Computed values

At the PBEsol level, nitrogen incorporated on the germanium sublattice (N_{Ge}) in SiGe [P-6m2, #187] (+0.8% biaxial strain in the (0001) plane, 1/18 doping) shows a unit-cell edge length a of 3.938 angstrom, a lattice constant c of 6.390 angstrom, a mean dopant-site bond length (CN = 4) of 2.137 angstrom and a volume change per atom of -0.539 %.
According to PBE, bismuth incorporated on the tellurium sublattice (Bi_{Te}) in MnTe2 [Pa-3, #205] (doped with 6.25% bismuth) has a unit-cell edge length a of 6.709 angstrom, a mean dopant-site bond length (CN = 3) of 2.874 angstrom and a volume change per atom of 1.372 %.
At the PBEsol level, hafnium incorporated on the lutetium sublattice (Hf_{Lu}) in hexagonal Lu2O3 (-1.5% biaxial strain in the (0001) plane, 1/12 doping) shows a unit-cell edge length a of 3.510 angstrom, a lattice constant c of 5.788 angstrom, a mean dopant-site bond length (CN = 7) of 2.182 angstrom and a volume change per atom of -0.437 %.
At the PBE level, Pt3Au [Pm-3m] shows a unit-cell edge length a of 4.011 angstrom, a mass per unit volume of 20.12 g/cm³, a mean nearest-neighbour distance of 2.836 angstrom and a separation of the closest pair of atoms of 2.836 angstrom.
At the PBE level, Bi substituting for Ta in Li2TaNbO6 [Amm2] (1 in 4) shows a unit-cell edge length a of 5.726 angstrom, a cell length b of 6.672 angstrom, a lattice constant c of 7.656 angstrom, a mean dopant-site bond length (CN = 5) of 2.088 angstrom and a volume change per atom of 1.819 %.
At the PBEsol level, manganese incorporated on the titanium sublattice (Mn_{Ti}) in Pt6TiZr [P6_3/mmc, #194] (1-in-4 replacement) shows a unit-cell edge length a of 5.582 angstrom, a lattice constant c of 9.102 angstrom, a mean dopant-site bond length (CN = 12) of 2.803 angstrom and a volume change per atom of -0.094 %.
According to PBE, Sn2GeSi [R3m, #160] has a unit-cell edge length a of 4.344 angstrom and a lattice constant c of 21.28 angstrom.
According to LDA, silver incorporated on the copper sublattice (Ag_{Cu}) (site 3 of 3) in η2-CuAl (1-in-15 replacement) has a unit-cell edge length a of 11.91 angstrom, a cell length b of 4.034 angstrom, a lattice constant c of 6.824 angstrom, a mean dopant-site bond length (CN = 11) of 2.621 angstrom and a volume change per atom of 1.770 %.